First-principles data

Within optPBE-vdW, AgLu2La [P4mm, no. 99] is found to have a theoretical bandgap of 0.00 eV.